Crystal, Space group, Theory, Magnetic moment per atom [μB per atom]
orthorhombic Ce2NiN3, Immm, r²SCAN, 0.00